1. wz-CdS (P6_3mc) with 2.78% In substitution on the Cd sublattice, 5.5×10²⁰ cm⁻³, periodic dopant array, charge state q = 0, cell fixed to the undoped r2SCAN+rVV10 lattice, no SOC: LAK on r²SCAN geometries (remark: not checked against measurements) number of delocalised electrons contributed per dopant 1
2. the reaction Ni(tmeda)Cl2* → Ni(CH3N(CH2)CH2CH2N(CH3)CH3)Cl2* + H* on Al/Ni-terminated NiAl(110) precovered with 5.5 C2H5 per nm², 1.64 nm² cell, tmeda: tetramethylethylenediamine: harmonic transition-state theory on RPBE//rev-vdW-DF2 (remark: the layer has a lower arrangement that the search missed; the search may have missed a lower arrangement of the layer; the barrier may be too low, as DFT didn't follow the whole path; may be too fast, as any rise to the separated fragments isn't counted; may be bound too weakly, as this method favours another spin; the reactant is unbound in this method, so this means little) log10 of the forward rate coefficient in s⁻¹ at 200 °C -5.0, log10 of the forward rate coefficient in s⁻¹ at 300 °C -1.9, log10 of the forward rate coefficient in s⁻¹ at 400 °C 0.4
3. decomposition of SiH2I2* to SiHI2* + H* over silicon-terminated TaSi2(10-12) with preadsorbed chlorine (9.2 atoms/nm²), lateral cell area: 1.53 nm²: r²SCAN+rVV10//rev-vdW-DF2 (remark: the same calculation in rev-vdW-DF2 missed its lab check on clean surfaces' barriers; the layer has a lower arrangement that the search missed; the surface itself rearranges; counts from the reactant's rearranged layer; the top may be too high, as its layer is in a higher form than the reactant's; may include a further rebuilding of the surface; the layer is metastable) TS energy vs. gas-phase reactant 1.95 eV
4. Ru/o-ZrO2/Ru stack in short circuit ((111)-oriented Pca2_1 film, (0001)-oriented metal), 10 cation planes thick, hcp Ru strained to fit the film, abrupt single-domain model, polarization counted from cubic fluorite, planes counted from the interface that the polarization points away from: r²SCAN+rVV10 (remark: not checked against measurements) plane-resolved DOS at E = E_F in cation plane no. 1 0.089 per eV per cation, plane-resolved DOS at E = E_F in cation plane no. 2 0.0048 per eV per cation, plane-resolved DOS at E = E_F in cation plane no. 3 0.00025 per eV per cation, plane-resolved DOS at E = E_F in cation plane no. 4 1.6e-05 per eV per cation, plane-resolved DOS at E = E_F in cation plane no. 5 9.7e-07 per eV per cation, plane-resolved DOS at E = E_F in cation plane no. 6 8.7e-07 per eV per cation
5. Si0.5Ge0.5(100)-(2×1) with one F per dimer atom, etch step (*Ge)2(*GeF)SiF + F(g) → (*Ge)(*GeF)SiF2 + *Ge• (F• breaking the Si-Ge back bond, from the Si side), Si site with initial d(Si–F) = 1.59 Å and d(Si–Ge) = 2.38, 2.39, 2.46 Å, 1.22 nm² supercell: RPBE//r²SCAN+rVV10 (remark: not checked against measurements; its electronic state is in doubt; one random arrangement of the alloy) energy of reaction, separated reactants to product -3.76 eV
6. clean (-111)-oriented slab of monoclinic ZrO2, ligand transfer O* + Htfac → O-H* + tfac* (tfac = trifluoroacetylacetonate), which hands tfac to a top Zr atom (originally bonded to 6 O), A = 1.33 nm² per surface cell: r²SCAN+rVV10 equilibrium length of the newly formed O-Zr bond in the optimized product structure 2.26 Å, equilibrium length of the newly formed H-O bond in the optimized product structure 0.96 Å
7. tetragonal strontium titanate [I4/mcm], substitutional silver on the titanium site, overall spin moment 1 μB when the defect charge is 0, 2 μB when it is -1: DD-r²SCAN (remark: one charge is never the lowest (negative U); depends on the cell's size; may include a distortion of the host itself; such barriers missed their lab check, and real ones can be far lower) E_b,n (classical, CC diagram, q = 0 before capture) 0.46 eV, activation barrier for capture of an electron at charge 0, Marcus model 0.62 eV, E_b (Marcus), hole capture, q = -1 0.00 eV
8. monoclinic hafnium oxide, nitrogen interstitial neighboring substitutional niobium on the hafnium site, charge +1, spin 1/2, about C1 symmetry, nucleus: Nb with 7 O at 1.98 to 2.29 Å and 1 N at 2.09 Å, part of the defect, 2.09 Å from the atom with the most spin: HSE06 (remark: not checked against measurements; this charge is never the stable one; the sign means little, as η is near 1) ⁹³Nb quadrupolar coupling constant (C_Q) 67.8 MHz, electric field gradient asymmetry parameter 1
9. cubic yttrium oxide, missing oxygen atom neighboring substitutional hafnium on the yttrium site, charge 0, spin 1/2, on the Y site with 6 O at a mean 2.28 Å, about C1 symmetry, nucleus: Y with 5 O at 2.27 to 2.34 Å, 3.92 Å from the atom with the most spin: HSE06 integrated spin magnetization in the atom's Voronoi volume 0.207 electrons, N_s↑ − N_s↓ in the atom's PAW sphere 0.014 electrons, p-orbital spin population in the atom's PAW sphere 0.024 electrons, integrated d spin density inside the atomic PAW sphere 0.093 electrons, f-projected spin magnetization within the atom's PAW sphere 0.001 electrons
10. non-crystalline In–Ga–Zn oxide with [In]:[Ga]:[Zn] = 1:2:1, O atom (neighbours Ga at 1.85 Å (which has 4 O), Ga at 1.92 Å (5 O), In at 2.06 Å (4 O)), non-defective cell, melt-quench realization 6: r2SCAN (remark: not checked against measurements; a learned potential made the glass) initial-state ΔBE(O 1s) vs. the O mean in the defect-free film -0.08 eV
11. Mg substituting for Al at the Σ5 (310)[001] symmetric tilt grain boundary in CsCl-type IrAl, most stable site, one solute atom per 0.85 nm²: r2SCAN solute-to-nearest-Ir distance for the Mg solute 2.77 Å, solute-to-nearest-Al distance for the Mg solute 2.99 Å, Bader charge of solute Mg 1.64 e, V_Voronoi of the Mg solute 16.5 Å^3
12. an interstitial O2 molecule in amorphous In-Ga oxide (In:Ga = 1:5), at a site beside a void where it rests at charge 0 as a triplet O2 molecule, with O bonded to In at 2.55 Å, and O bonded to no metal: HSE06 (relaxed in HSE06) (remark: a learned potential made the glass; not checked against measurements, and a related check on crystals missed; one site in one model; includes a lasting rearrangement of the glass) (0/−2) transition level below the conduction band 1.00 eV, (0/−1) acceptor level below the conduction band 1.20 eV